First-principles data

Q: What does r2SCAN give for Pt2Ag4Au5 (C2/m)?
A: The volume is 17 Å³ per atom.